When CdPbO2 (space group P4/nmm) is calculated with r2SCAN+rVV10, the V/N is 17 Å³ per atom.

When MnCoNi6 (space group P4/mmm) (+3% uniaxial strain along [001], other dimensions held) is calculated with PBE, the mean nearest-neighbor separation is 2.506 Å, the shortest bond length from Ni to its first coordination sphere is 2.506 Å and the d$_{max}$ from Ni to its first coordination shell is 2.583 Å.

When rocksalt lithium bromide (space group Fm$\bar{3}$m, no. 225) (under an applied pressure of 0.5 GPa) is calculated with r2SCAN, the a-axis lattice constant is 5.426 Å, the density is 3.612 g cm⁻³, the mean nearest-neighbor separation is 2.713 Å, the shortest bond length from Li to its first coordination sphere is 2.713 Å, the d$_{max}$ from Li to its first coordination shell is 2.713 Å and the dilatation ΔV/V is -1.706 %. Experiment gives LiBr (Fm-3m) at ambient pressure a density of 3.464 g/cm³ (298 K, given as specific gravity). Experiment gives LiBr (rock-salt, Fm-3m) at ambient pressure a = 5.5 Å (powder X-ray diffraction).

We ran r2SCAN on VTaO$_{4}$ (space group Cmmm, no. 65) (same cell size and shape as TaNbO$_{4}$) and found that its calculated energy band gap is 0.0 eV.